Simulation summary

Formula & System & Method & Remark & Energy of the proposed path's top relative to the gas-phase reactant [eV] \\
\hline
SiH$_2$F$_2$(ads) → SiHF$_2$(ads) + H(ads) on the Ir(100) surface & - & RPBE//rev-vdW-DF2 & it probably has a faster way to split; no saddle, as the path falls straight to the products; a reactant or product has no intact minimum & 0.10 \\
reaction AlH3(N(CH3)3)* → AlH3* + N(CH3)3* on Al/Ir-terminated IrAl(110) precovered with 15.6 Ir per nm² & surface cell area 1.02 nm² & rev-vdW-DF2 & this method missed its lab check on clean surfaces' barriers; no saddle, and the path may rise further & -2.18 \\